DFT results

At the MACE-MPA-0 (machine-learned potential) level, a neutral Y vacancy (V(Y)) in YRh3C (#221) (vs. pure elements, 40 atoms/cell) shows a defect formation enthalpy ΔH_f of 4.7 eV.

At the DFT-PBE level, a neutral Ti-on-Pb antisite defect (Ti(Pb)) in Pb2HfTiO6 (#25) (vs. pure elements, 30 atoms/cell) (remark: doubtful: it includes the strain energy of another functional's geometry) shows a defect formation enthalpy ΔH_f of -1.3 eV.

At the DFT (LDA) level, a neutral O vacancy (V(O)) (next to 1 Cu and 1 Li) in LiLa4CuO8 (#65) (vs. pure elements, 28 atoms/cell) shows a defect formation enthalpy ΔH_f of 3.0 eV.

According to vdW-DF2, a neutral O vacancy (V(O)) (site 4 of 8) in Zn2GaAl3O8 (#8) (vs. pure elements, 28 atoms/cell) (remark: doubtful: it includes the strain energy of another functional's geometry) has a defect formation enthalpy ΔH_f of 3.0 eV.